Calculated properties

NiPtPd8Bi2 (space group C2/m)
functional: DFT (PBEsol)
N(E) within ~0.4 eV of EF: 0.887 states/eV per atom
GH: 38.22 GPa
VRH Young's modulus: 106.9 GPa
maximum phonon frequency at Γ (simulation cell): 202.6 cm^-1
PtPd4Bi–NiPd4Bi mixing energy (C2/m endmembers as reference): -0.937 meV/atom
isotropic Poisson ratio (VRH): 0.398

Sr2PN (space group Cm)
functional: AM05
N(E) within ~0.4 eV of EF: 0.520 states/eV per atom

Mg8Sr3Er (space group P-4m2)
functional: r2SCAN meta-GGA
remark: doubtful
N(E) within ~0.4 eV of EF: 0.841 states/eV per atom

La2Au4ZnCd3 (space group C222)
functional: DFT (PBEsol)
N(E) within ~0.4 eV of EF: 0.513 states/eV per atom
maximum phonon frequency at Γ (simulation cell): 170.2 cm^-1
LaAu2Zn2–LaAu2Cd2 mixing energy (I4/mmm endmembers as reference): 6.513 meV/atom

Ti6Mn3Tl2In (space group Cmmm)
functional: r2SCAN meta-GGA
N(E) within ~0.4 eV of EF: 0.566 states/eV per atom
maximum phonon frequency at Γ (simulation cell): 300.5 cm^-1
Ti2MnIn–Ti2MnTl mixing energy (P4/mmm endmembers as reference): 1.299 meV/atom

C15 TiCo2 (space group Fd-3m)
functional: vdW-DF-cx
N(E) within ~0.4 eV of EF: 1.424 states/eV per atom

Nb3VNi4 (space group I4mm)
functional: DFT-LDA
N(E) within ~0.4 eV of EF: 0.828 states/eV per atom

Hf3TiIn (space group Imm2)
functional: DFT-LDA
N(E) within ~0.4 eV of EF: 1.168 states/eV per atom

Y2BiO2 (space group I4/mmm)
functional: HSE12s
N(E) within ~0.4 eV of EF: 0.105 states/eV per atom

A15 Nb3Pt
functional: DFT-LDA
N(E) within ~0.4 eV of EF: 1.066 states/eV per atom

Zr2CO (space group P4/mmm)
functional: DFT-LDA
N(E) within ~0.4 eV of EF: 0.361 states/eV per atom
maximum phonon frequency at Γ (simulation cell): 566.8 cm^-1

Pt3TeS5 (space group Cm)
functional: vdW-DF-cx
N(E) within ~0.4 eV of EF: 0.222 states/eV per atom

TiTa3 (space group C2/m)
functional: BEEF-vdW
N(E) within ~0.4 eV of EF: 1.584 states/eV per atom

Sc6As3TeSe2 (space group C2/m)
functional: DFT (PBEsol)
N(E) within ~0.4 eV of EF: 0.425 states/eV per atom

BaSc3Al8 (space group P3m1)
functional: HSE06 hybrid DFT
N(E) within ~0.4 eV of EF: 0.475 states/eV per atom

Mg4NbSO4 (space group I4/m)
functional: r2SCAN meta-GGA
N(E) within ~0.4 eV of EF: 0.361 states/eV per atom
maximum phonon frequency at Γ (simulation cell): 583.8 cm^-1
Mg4NbO5–Mg4NbS5 mixing energy (I4/m endmembers as reference): 121.5 meV/atom

Sn4SeS5 (space group Pm)
functional: r2SCAN+D3(BJ)
N(E) within ~0.4 eV of EF: 0.312 states/eV per atom
maximum phonon frequency at Γ (simulation cell): 287.4 cm^-1
Sn2Se3–Sn2S3 mixing energy (R-3m endmembers as reference): -0.895 meV/atom

Sb2GaP3 (space group R3)
functional: r2SCAN meta-GGA
N(E) within ~0.4 eV of EF: 0.326 states/eV per atom

Pt3RhCu2Al6 (space group I4mm), under biaxial strain of -1% in the (001) plane
functional: r2SCAN meta-GGA
N(E) within ~0.4 eV of EF: 0.327 states/eV per atom
strain energy Es: 1.580 meV/atom
average in-plane stress (σxx + σyy)/2 (tensile > 0): -1.736 GPa

MgLa2 (space group P4/mmm)
functional: DFT-LDA
N(E) within ~0.4 eV of EF: 1.177 states/eV per atom

NiPd3Zn4As4 (space group P-43m)
functional: DFT-LDA
N(E) within ~0.4 eV of EF: 0.313 states/eV per atom

PtAu2 (space group P-3m1)
functional: r2SCAN+SOC
N(E) within ~0.4 eV of EF: 0.408 states/eV per atom

Lu2InSn3O6 (space group C2/m), under biaxial strain of -1% in the (010) plane
functional: HSE06 hybrid DFT
N(E) within ~0.4 eV of EF: 0.112 states/eV per atom
strain energy Es: 2.311 meV/atom
average in-plane stress (σxx + σyy)/2 (tensile > 0): -2.315 GPa

TaW3Si8 (space group Pmmm)
functional: r2SCAN meta-GGA
N(E) within ~0.4 eV of EF: 0.197 states/eV per atom